DFT results

Ti3GeO8 in No. 10, element: Ti
functional: r²SCAN, initial state alone
average titanium 2p3/2 XPS binding energy (initial-state estimate): 454.18 eV
range of initial-state Ti 2p3/2 binding energies across sites: 0.02 eV